Simulation summary

Task: estimate the DFT-HSE06 result for the AgCuIn$_2$Te$_4$(101) surface [I-4, #82] (Ag-terminated, with Te beneath, from the bulk band edges).
Answer: valence band maximum below the vacuum level 5.28 eV

Task: estimate the DFT-HSE06 result for the pyrite-type zinc disulfide(210) surface (terminated by half a plane of Zn, with S beneath, from the bulk band edges).
Answer: valence band maximum below the vacuum level 5.94 eV

Q: What does DFT-r2SCAN give for the (010) surface of BaFeN2 [Cmce] (ending in Ba over 2 N, from the bulk band edges) (remark: The ionisation energy lies outside the usual range, so it may be wrong)?
A: The valence band maximum below the vacuum level is 1.12 eV.

Q: What does DFT-r2SCAN give for the olivine-type LiO$_4$ScSi(100) surface (Sc-terminated, with 2 O beneath, from the bulk band edges)?
A: The valence band maximum below the vacuum level is 4.86 eV.

Q: What does DFT-r2SCAN give for the (010) face of scandium tungstate (Sc$_2$W$_3$O$_{12}$) [Pbcn, #60] (terminated by 4 O, with W and 2 W beneath, from the bulk band edges)?
A: The valence band maximum below the vacuum level is 10.11 eV.

Q: What does r2SCAN+rVV10 give for the (110) face of phosphorus heptabromide (PBr$_7$) [Pnma, #62] (terminated by half a plane of Br, with half a plane of Br, Br, Br, half a plane of Br, half a plane of Br and P beneath, from the bulk band edges)?
A: The valence band maximum below the vacuum level is 6.51 eV.

Q: What does DFT-HSE06 give for the NASICON-type AgO$_{12}$P$_3$Sn$_2$(10-14) surface (O-terminated, with O and Sn beneath, from the bulk band edges)?
A: The valence band maximum below the vacuum level is 8.40 eV.

Q: What does DFT-r2SCAN give for the (100) surface of CsTaB2O6 [Pmn21] (ending in O over O and B, from the bulk band edges)?
A: The valence band maximum below the vacuum level is 8.01 eV.

Task: estimate the DFT-HSE06 result for the (100) surface of C10H8CoN8O2 [P-1] (ending in N over N and 2 C, from the bulk band edges).
Answer: valence band maximum below the vacuum level 7.38 eV

Task: estimate the r2SCAN+rVV10 result for the BCl$_{20}$Cs$_3$Zr$_7$(0001) surface [R-3c, #167] (Cl-terminated, with ZrCl$_7$ (out of ZrCl$_{12}$) and 3 Zr beneath, from the bulk band edges).
Answer: valence band maximum below the vacuum level 5.88 eV

Q: What does DFT-HSE06 give for the CaF$_6$Mn(311) surface [Fm-3m, #225] (F-terminated, with half a plane of Ca and 2 F beneath, from the bulk band edges)?
A: The valence band maximum below the vacuum level is 11.05 eV.

Task: estimate the DFT-HSE06 result for the Ba$_2$O$_8$Sn$_3$(31-1) surface [C2/m, #12] (O-terminated, with O and Sn beneath, from the bulk band edges).
Answer: valence band maximum below the vacuum level 6.91 eV

Q: What does DFT-r2SCAN give for the C$_3$N$_6$Sm$_2$(010) surface [C2/m, #12] (C3N6Sm2-terminated, with C3N6Sm2 beneath, from the bulk band edges) (remark: 4f levels left out)?
A: The valence band maximum below the vacuum level is 5.51 eV.

Q: What does DFT-HSE06 give for the BaF$_6$Mn$_2$(10-11) surface [P-31m, #162] (F-terminated, with F and Mn beneath, from the bulk band edges)?
A: The valence band maximum below the vacuum level is 6.39 eV.

Q: What does DFT-r2SCAN give for the M-yttrium tantalate(110) surface (YO-terminated, with O beneath, from the bulk band edges)?
A: The valence band maximum below the vacuum level is 5.61 eV.

Q: What does DFT-r2SCAN give for the Co$_5$Sb$_5$V$_4$(110) surface [I-4, #82] (terminated by half a plane of Sb, with Co beneath, from the bulk band edges)?
A: The valence band maximum below the vacuum level is 4.76 eV.

Task: estimate the DFT-HSE06 result for the MgO$_8$Zn$_7$(021) surface [Cm, #8] (MgZn$_3$O$_4$-terminated, with Zn$_4$O$_4$ beneath, from the bulk band edges).
Answer: valence band maximum below the vacuum level 6.71 eV

Q: What does DFT-HSE06 give for the Na$_2$O$_{10}$Te$_2$U(20-1) surface [C2/m, #12] (O-terminated, with Na beneath, from the bulk band edges)?
A: The valence band maximum below the vacuum level is 8.47 eV.

Task: estimate the DFT-HSE06 result for the BaMg$_2$O$_7$Ti$_2$(010) surface [Imm2, #44] (TiO$_2$-terminated, with O beneath, from the bulk band edges).
Answer: valence band maximum below the vacuum level 6.51 eV

Q: What does DFT-r2SCAN give for the (001) surface of Nb2VO6 [P42/mnm] (ending in half a plane of VO2 over NbO2, from the bulk band edges)?
A: The valence band maximum below the vacuum level is 3.44 eV.

Task: estimate the DFT-HSE06 result for the (010) surface of SbO2 [Pnna] (ending in half a plane of Sb over O, from the bulk band edges).
Answer: valence band maximum below the vacuum level 6.00 eV

Q: What does r2SCAN+rVV10 give for the Br$_4$KTl(010) surface [Pnna, #52] (terminated by half a plane of K, with Br beneath, from the bulk band edges)?
A: The valence band maximum below the vacuum level is 6.34 eV.

Task: estimate the DFT-HSE06 result for the (100) surface of YAlO3 [Pnma] (ending in 2 O over Y, from the bulk band edges).
Answer: valence band maximum below the vacuum level 7.78 eV

Q: What does DFT-HSE06 give for the (001) surface of chalcopyrite BeSnAs2 [I-42d] (ending in half a plane of As over BeSn, from the bulk band edges)?
A: The valence band maximum below the vacuum level is 5.38 eV.